Calculated properties

bare Mo(110) surface, band of the wag of H bonded to B and Mo (2 modes per cell) at the reacting site after the step BH3 → BH2* + H*, slab model with a cell area of 1.1 nm² by rev-vdW-DF2 (remark: such values missed their lab check in r2SCAN+rVV10; the product may have lower forms) → harmonic wavenumber (intensity-weighted mean) 431 cm-1
polar orthorhombic (Pca21) ZrO2, (101) film at 0% biaxial strain, uniform polarization reversal with the polar and spacer layers swapping roles by r²SCAN (remark: the same calculation in r2SCAN+rVV10 missed its lab check; another path to the same state is lower; real films switch at far lower fields) → intrinsic coercive field from the path's steepest slope (forward) 11.2 MV/cm, intrinsic coercive field from the path's steepest slope (backward) 11.3 MV/cm
gaseous CoCl2(py), name: dichloro(pyridine)cobalt by binary-encounter-Bethe (BEB) theory on G0W0 levels//ωB97X-D3(BJ) (remark: not checked against measurements) → total electron-impact ionization cross section at 70 eV 22.2 Å², total electron-impact ionization cross section at 100 eV 22.0 Å², total electron-impact ionization cross section at 200 eV 18.1 Å², total electron-impact ionization cross section at 500 eV 11.1 Å², total electron-impact ionization cross section at 1000 eV 6.82 Å²
zinc blende AlN co-doped with 4.17% Ga and 4.17% La on the cation sites, cell and ions relaxed to zero stress, single Al₄₄Ga₂La₂N₄₈ SQS cell by HSE06 on r2SCAN+rVV10 geometries (remark: not checked against measurements) → highest filled level relative to the wurtzite phase's (aligned at the anions) 0.02 eV, lowest empty level relative to the wurtzite phase's (aligned at the anions) -0.63 eV
amorphous SiO₂ surface carrying 4.1 × 10¹⁴ OH/cm², gain peak (mostly the antisymmetric C-H stretch of CH3 bonded to C) in the infrared difference spectrum (after less before, reacting groups only, field normal to the surface, 20 cm-1 line width) of the step O-H* + SiMe3(OEt) → O-SiMe2(OEt)* + CH4, slab model with a cell area of 1.5 nm² by r2SCAN+rVV10 (remark: such values missed their lab check in r2SCAN+rVV10; one small patch, and a learned potential made the glass; the product may have lower forms) → harmonic wavenumber 3116 cm-1
non-crystalline In–Ga–Zn oxide with [In]:[Ga]:[Zn] = 1:3:2, Ga atom (bonded to 5 O at 1.88 to 2.01 Å), defect-free, melt-quenched sample 8 by HSE06 on r2SCAN geometries (remark: such values missed their lab check; a learned potential made the glass) → quadrupole coupling C_Q of ⁷¹Ga 24.8 MHz
non-crystalline InGaZnO₄ formed by cooling at 3 kelvin per picosecond, O atom (bonded to 1 Ga and 2 Zn at 1.90 to 1.96 Å), defect-free, melt-quenched sample 6 by HSE06 on r2SCAN geometries (remark: such values missed their lab check; a learned potential made the glass) → quadrupole coupling C_Q of ¹⁷O 4.85 MHz
oxidative attack of peracetic acid on the Ge–Si bond of Ge(OH)₃–SiH₃ (a cluster mimicking SiGe) in aqueous medium, multistep oxidation in 1 M etchant with 3 extra explicit solvent waters by ωB97M-V/SMD//B3LYP-D4 (remark: this method missed its lab check) → Gibbs energy of the first transition state relative to the separated reactants (Si-O forms, Ge-Si breaks and 3 H transfers, 25 °C) 66.6 kJ/mol, Gibbs energy of the intermediate relative to the separated reactants (with the bond broken and nothing in its place, 25 °C) 2.6 kJ/mol, Gibbs energy of the second transition state relative to the separated reactants (Ge-O forms, O-O breaks and H transfer, 25 °C) 35.0 kJ/mol
substitutional N on the Si sublattice with added H, close to the interface of SiO₂ on Si(001) (model 2), a-SiO₂ side of interface 1, d = 0.8 Å by HISS (remark: one site in one model; includes a wider rearrangement of the stack; its rebonding leaves an atom further out short of a bond; its depth differs with its charge; not checked against measurements) → binding energy (positive if bound) relative to a free H atom (charge +1 before and after) 2.38 eV, binding energy (positive if bound) relative to a free H atom (Fermi level at the VBM of Si) 3.21 eV, binding energy (positive if bound) relative to a free H atom (Fermi level at mid-gap of Si) 3.92 eV
tetragonal perovskite TiPbO₃, gold incorporated on the lead sublattice (Au_Pb) by HSE → distance from the Au atom to its nearest neighbour, O (charge +1) 1.96 Å, displacement of the Au atom from the lattice site (charge +1) 1.33 Å, distance from the Au atom to its nearest neighbour, O (charge -1) 2.62 Å, displacement of the Au atom from the lattice site (charge -1) 0.09 Å
cluster of 5 manganese atoms on hydroxylated monoclinic HfO₂(1̄11) with 2.3 terminal OH per nm² and 2.3 bridging OH per nm², most stable cluster geometry obtained, surface reaction not included by rev-vdW-DF2 (remark: the same calculation in r2SCAN+rVV10 missed its lab check; rests on an intact structure that is metastable against reacting with the surface) → binding energy per atom against isolated adatoms (positive if bound) 0.97 eV, binding energy per atom against free atoms (positive if bound) 2.05 eV, energy to split into adsorbed clusters of 3 and 2 atoms 1.76 eV
cubic Ta (space group Im3̄m), random distribution of Ag on the Ta sublattice, c = 12.0/100 per lattice site by GGA-PBEsol → density 16.4 g/cm³, volume change from the perfect crystal with as many sites (uncertain by 0.5 points or more) -0.7 %